Simulation summary

Crystal & Symmetry & Case & Functional & Result \\
\hline
CuZn$_{2}$InSe$_{4}$ & I-42m & - & r2SCANh & volume 23.6 Å³/atom \\
calcium magnesium silicide & Pnma & element: H & r2SCAN & mean binding energy of the H that fills it 0.02 eV \\
SrCuSF & P4/nmm & - & HSE06 & net magnetic moment 0.00 μB/atom \\
NaTlF$_{2}$ & Pbcm & - & r2SCAN & formation energy -2.35 eV/atom \\